{"compound": "Ta2WOs(1 1 0) slab", "space_group": "Fm-3m", "method": "the study of adsorption in HSE06+D4 (starting from r²SCAN's structures)", "adsorption energy ΔE_H calculated with HSE06+D4 [eV]": -1.22}
{"compound": "K4Bi2O5(0 1 -1) slab", "space_group": "P-1", "method": "the study of adsorption in HSE06+D4 (starting from r²SCAN's structures)", "remark": "at this coverage", "adsorption energy ΔE_H calculated with HSE06+D4 [eV]": 0.35}
{"compound": "rock-salt ZrB", "space_group": "Fm-3m", "system": "(110) surface", "method": "the study of adsorption in HSE06+D4 (starting from r²SCAN's structures)", "adsorption energy ΔE_H calculated with HSE06+D4 [eV]": -1.35}
{"compound": "Zr32C31", "space_group": "Pm-3m", "system": "(100) surface", "method": "the study of adsorption in HSE06+D4 (starting from r²SCAN's structures)", "adsorption energy ΔE_H calculated with HSE06+D4 [eV]": -1.42, "adsorption energy ΔE_Cl calculated with HSE06+D4 [eV]": -3.13, "E_ads(H) − E_ads(Cl) (HSE06+D4) [eV]": 1.71}
{"compound": "HfSb(0 0 1) slab", "space_group": "Cmcm", "method": "the study of adsorption in HSE06+D4 (starting from r²SCAN's structures)", "adsorption energy ΔE_H calculated with HSE06+D4 [eV]": -0.941}
{"compound": "Zr3Ni5(0 0 1) slab", "space_group": "Cmcm", "method": "the study of adsorption in HSE06+D4 (starting from r²SCAN's structures)", "adsorption energy ΔE_H calculated with HSE06+D4 [eV]": -1.06, "HSE06-D4 adsorption energy of OH [eV]": -2.02, "HSE06-D4 adsorption energy of H relative to that of OH [eV]": 0.96}
{"compound": "Ag2CdSiSeS3(0 1 0) slab", "space_group": "Cm", "method": "the study of adsorption in HSE06+D4 (starting from r²SCAN's structures)", "adsorption energy ΔE_H calculated with HSE06+D4 [eV]": 1.05}
{"compound": "CaPt4In6(1 1 0) slab", "space_group": "I-42m", "method": "the study of adsorption in HSE06+D4 (starting from r²SCAN's structures)", "adsorption energy ΔE_H calculated with HSE06+D4 [eV]": -0.75, "HSE06-D4 adsorption energy of CO [eV]": -1.68, "HSE06-D4 adsorption energy of H relative to that of CO [eV]": 0.94}
{"compound": "vasilite (Pd16S7)", "system": "(1 1 1) surface plane", "method": "the study of adsorption in HSE06+D4 (starting from r²SCAN's structures)", "adsorption energy ΔE_H calculated with HSE06+D4 [eV]": -0.66}
{"compound": "Ti2ZnN(0 1 0) slab", "space_group": "Cmcm", "method": "the study of adsorption in HSE06+D4 (starting from r²SCAN's structures)", "adsorption energy ΔE_H calculated with HSE06+D4 [eV]": -0.83, "HSE06-D4 adsorption energy of OH [eV]": -1.15, "HSE06-D4 adsorption energy of H relative to that of OH [eV]": 0.32}
{"compound": "Mo2Ge2C(0001) slab", "space_group": "P63/mmc", "method": "the study of adsorption in HSE06+D4 (starting from r²SCAN's structures)", "adsorption energy ΔE_H calculated with HSE06+D4 [eV]": -0.51, "adsorption energy ΔE_Cl calculated with HSE06+D4 [eV]": -1.00, "E_ads(H) − E_ads(Cl) (HSE06+D4) [eV]": 0.49}
{"compound": "BaMg2O3(1 1 0) slab", "space_group": "Cmc21", "method": "the study of adsorption in HSE06+D4 (starting from r²SCAN's structures)", "remark": "at this coverage", "adsorption energy ΔE_H calculated with HSE06+D4 [eV]": 0.284}